Calculated properties

an unsupported 8-cation-layer (101) slab cleaved from ferroelectric o-HfO2 (Pca21) (polar axis c, with 1 × (F⁻ added on the positive face and O replaced by F on the negative face) per 36 Å² cell) was studied in r2SCAN+rVV10 (remark: not checked against measurements), where its surface excess stress parallel to the cell edge of length 5.01 Å (positive values indicate tension) equals 0.17 N/m, its surface stress component perpendicular to the 5.01 Å axis (positive in tension) equals 5.26 N/m and its shear surface stress along the 5.01 Å cell edge (absolute value) equals 0.51 N/m.